{"compound": "α-cristobalite SiO2(101) with 4.9 single silanols per nm²", "system": "C atom (in C7H12HfNO; bonded to 3 H and N; one of 2 alike) of the adsorbed product of the step O-Hf(C5H5)(NMe2)2* + H2O → O-Hf(C5H5)(NMe2)(OH)* + HNMe2 (earlier: HfCp(NMe2)3 binds at O-H and loses NMe2 as HNMe2), coverage 0.61 per nm²", "method": "PBEsol ΔSCF on r²SCAN+rVV10 geometries", "remark": "not checked against measurements; the product may have lower forms", "C 1s binding energy shift vs. C bound to 3 H and N in HfCp(NMe2)3 vapor [eV]": 0.26}